Computed values

Compound; Space group; Functional; Theoretical minimum direct band gap [eV]
Tl2CuIrCl6; R3; r²SCAN+rVV10; 1.72
calcite LuBO3; -; HSE06; 7.30